1. In2Al2As2SbP (Pm): DFT-HSE06 calculated bandgap 1.0 eV
2. HgZnSe2 (R3m), +2% biaxial strain in the (0001) plane, other dimensions held: DFT-PBEsol calculated bandgap 0.0 eV